DFT results

When monoclinic (P21/c) Hf0.5Zr0.5O2 with Gd on 6.25% of the cation sites, Ge on 3.12% of the cation sites and compensating vacancies on 1.56% of the O sites (stress-free, one quasi-random Zr15Hf14Gd2GeO63 cell) is calculated with r²SCAN+rVV10, the average bond length l_av of Gd is 2.285 Å.